Task: estimate the DFT (r2SCAN) result for BaZrAs2O8 [P-3, trigonal].
Answer: effective mass of electrons 1.44 m0